Computed values

HSE06 ΔSCF on r2SCAN+rVV10 geometries gives an Al atom (bonded to H and 2 C, and to O of the surface) of intact adsorbed AlHMe2 on amorphous Al2O3 surface at a coverage of 7.2 OH per nm² (coverage 0.90 per nm²) (remark: not checked against measurements; one small patch, and a learned potential made the glass; the surface is metastable, as it has a lower form; a bond of the surface opens) a core-level Al 2p3/2 binding-energy shift (relative to Al bonded to H and 2 C in gaseous AlHMe2) of -2.13 eV.
r2SCAN ΔSCF on r2SCAN+rVV10 geometries gives a surface Al atom (bonded to 3 N, and to O of the adsorbate; level with the adsorbate-free surface's top heavy atom) beside intact adsorbed CO2 on bare (10-10) face of AlN (coverage 1.08 per nm²) (remark: its lab check passed, but had no case like this) a ΔE_B(Al 2p3/2) relative to the substrate line of 1.61 eV, an initial-state Al 2p3/2 chemical shift referenced to the substrate signal of 1.37 eV and a relaxation contribution to the Al 2p3/2 chemical shift with respect to the substrate peak of 0.24 eV.
RPBE ΔSCF on r2SCAN+rVV10 geometries predicts that an Al atom (in CH3AlCl; bonded to C and Cl, and to 2 Ru of the surface) of reacted AlMeCl2 (split into CH3AlCl (on Ru) and Cl (on Al and Ru)) on bare (110) face of RuAl (coverage 1.00 per nm²) (remark: its lab check passed, but had no case like this; other products may be lower) has a ΔE_B(Al 2p3/2) relative to the substrate line of 1.18 eV.
PBEsol ΔSCF on r2SCAN+rVV10 geometries gives a surface Al atom (bonded to 6 Ni and 2 Al, and to O of the adsorbate; 0.4 Å above the adsorbate-free surface's top heavy atom) beside intact adsorbed SiMe3(OMe) on bare (110) face of NiAl (coverage 1.08 per nm²) (remark: its lab check passed, but had no case like this) a ΔE_B(Al 2p3/2) relative to the substrate line of 0.45 eV.